Simulation summary

amorphous InGaZnO4 quenched at 3 K/ps, O atom (bonded to 2 In, 1 Ga and 1 Zn at 1.93 to 2.22 Å), defect-free quenched configuration #2; HSE06 on r²SCAN geometries (remark: such values missed their lab check; a learned potential made the glass); quadrupole coupling C_Q of ¹⁷O: 2.61 MHz